DFT results

Q: What does SG4 give for Mg4CuPdGe2 in P-6m2?
A: The volume per atom is 17.5 Å³ per atom.